Computed values

| Compound | Symmetry | System | Method | Remark | Result | expt. |
|---|---|---|---|---|---|---|
| D022 HfAl3 | I4/mmm | - | LDA | - | mean density of states in a window of roughly ±0.2 eV centred on E_F 0.325 states/eV per atom; ⟨v_F⟩ 6.343 10⁵ m/s | - |
| LaFeGe3 | I4mm | -0.75% biaxial strain in the (001) plane | r2SCAN | - | lowest q = 0 optical phonon frequency ν_opt (minus sign if imaginary) 100.1 cm^-1 | - |
| GaIn3AsSb3 | #160 | - | PET-MAD-S 1.6 (machine-learned potential) | - | second-order elastic constant C44 20.62 GPa; polycrystalline Poisson's ratio ν (Hill average) 0.288; H_V (empirical estimate) 3.474 GPa; polycrystalline longitudinal sound velocity 3.719 km/s; transverse acoustic velocity v_T in polycrystalline form 2.031 km/s; Debye temperature Θ_D from the average sound velocity 212.9 K | - |
| Sn2AlMgBa | #119 | strained +2.25% in shear between [001] and [100] | PET-MAD-S 1.6 (machine-learned potential) | - | lowest q = 0 optical phonon frequency ν_opt (minus sign if imaginary) 47.18 cm^-1 | - |
| BaTaP2 | R-3m | - | RPA@r2SCAN | - | heat of formation -0.9 eV per atom | - |
| Ga3BP4 | #38 | - | PBEsol | - | m_h* (harmonic average over directions) 0.228 m0; Voigt–Reuss–Hill shear modulus 63.07 GPa; VRH-averaged elastic modulus E 155.4 GPa; polycrystalline Poisson's ratio ν (Hill average) 0.232; H_V (empirical estimate) 9.523 GPa | - |
| InSiTe3 | #148 | - | vdW-DF3-opt1 | doubtful | m_h* (harmonic average over directions) 0.386 m0 | - |
| In3GaAs3Sb | Pm | +1.5% uniaxial strain along [001], other dimensions held | PET-OMat-S (machine-learned potential) | - | lowest q = 0 optical phonon frequency ν_opt (minus sign if imaginary) 33.70 cm^-1 | - |
| AgLi2As | #194 | - | r2SCAN | - | mean density of states in a window of roughly ±0.2 eV centred on E_F 0.045 states/eV per atom | - |
| MoNb2TiN4 | #156 | - | PBEsol | - | bulk modulus B_0 330 GPa | - |
| Ga3GeCN3 | Pm | - | PBEsol | - | static dielectric constant 11 | - |
| TiZrF4 | #6 | - | vdW-DF3-opt2 | - | calculated energy gap 1.3 eV | - |
| NaGeP | R3m | - | vdW-DF | - | second-order elastic constant C13 15.33 GPa; second-order elastic constant C33 58.54 GPa; second-order elastic constant C44 14.90 GPa; polycrystalline Poisson's ratio ν (Hill average) 0.223; polycrystalline longitudinal sound velocity 4.707 km/s; transverse acoustic velocity v_T in polycrystalline form 2.810 km/s | - |
| Sb3AsO4F4 | P1 | - | SevenNet-0+D3(BJ) (machine-learned potential) | - | bulk modulus B_0 18 GPa | - |
| Ga2ZnS2Te2 | #1 | - | LDA | - | calculated energy gap 1.4 eV | - |
| ScMgNO | #123 | - | LDA | - | cell volume per atom 10 Å^3/atom | - |
| SnBa4P | #123 | - | HSE06 | doubtful: it includes the strain energy of another functional's geometry | heat of formation -0.8 eV per atom | - |
| Ni2RhTa | #123 | - | r2SCAN+rVV10+SOC | - | calculated energy gap 0.0 eV | - |
| ScAlN2 | #12 | -1.5% (100) biaxial strain | r2SCAN-L | - | energy difference ΔE with respect to the unstrained lattice 8.598 meV/atom; mean in-plane stress (negative in compression) -8.831 GPa | - |
| Al2InB2N5 | #44 | - | SCAN | - | calculated direct gap E_g,dir 2.720 eV | - |
| InCdTi10 | #12 | ε = -3% along [100], all other strain components zero | PBEsol | without LO-TO splitting | highest optical phonon frequency at Γ 272 cm^-1 | - |
| MnO | F-43m | - | HISS | - | highest Gamma-point phonon wavenumber of the calculated cell 519.9 cm^-1; largest on-site spin moment 4.338 Bohr magnetons | MnO (rock-salt, Fm-3m): ordered moment 4.7 μB (for Mn) |
| Ag3Cu2La | #191 | - | r2SCAN+rVV10 | - | heat of formation -0.1 eV per atom | - |
| Rb3ClI2 | #71 | - | r2SCAN+D3(BJ)-ATM | - | relative permittivity ε_r (electronic contribution, averaged over directions) 2.567; directionally averaged long-wavelength refractive index 1.602 | - |
| RbBaBi | P63/mmc | - | HSE06 | - | heat of formation -0.8 eV per atom | - |
| Pd5Hf | Cmmm | - | HSE06 | without LO-TO splitting | highest optical phonon frequency at Γ 201 cm^-1 | - |
| Ga8Sb5As3 | #119 | - | PET-MAD-S 1.6+D3(BJ) (machine-learned potential) | - | mixing enthalpy with respect to F-43m GaAs and F-43m GaSb 25.16 meV/atom | - |
| Cs2AsF5 | #107 | - | PBEsol | - | cell volume per atom 22 Å^3/atom | - |
| Ba2AgCu | R3m | -3% biaxial strain in the (11-20) plane, other dimensions held | HISS | - | mean density of states in a window of roughly ±0.2 eV centred on E_F 0.607 states/eV per atom; ⟨v_F⟩ 4.308 10⁵ m/s; energy difference ΔE with respect to the unstrained lattice 8.477 meV/atom; mean in-plane stress (negative in compression) -1.200 GPa | - |
| SrZnPdGe2 | I-4m2 | - | r2SCAN | - | cell volume per atom 20 Å^3/atom | - |
| Sr2MnO3 | Immm | - | LDA | doubtful: it includes the strain energy of another functional's geometry | heat of formation -2.8 eV per atom | - |
| MgScZr | P3m1 | - | HSE12 | - | calculated energy gap 0.0 eV | - |